BHBr2 on the (111) surface of molybdenum; detailed balance with unit sticking on optB88-vdW//rev-vdW-DF2 (remark: the same calculation in rev-vdW-DF2 missed its lab check on binding energies); desorption rate constant at 200 °C, log10(k/s⁻¹) -13.7; desorption rate constant at 300 °C, log10(k/s⁻¹) -8.4; desorption rate constant at 400 °C, log10(k/s⁻¹) -4.8